With ωB97X-D3(BJ), we obtain for the oxidative addition reaction NiCl2 + CH3CH2I → Ni(C2H5)Cl2I in the gas phase (remark: spin-contaminated; a ground state's spin is unsure; a species has a lower, rearranged form) a q(Ni) (Hirshfeld, product) of 0.21 e.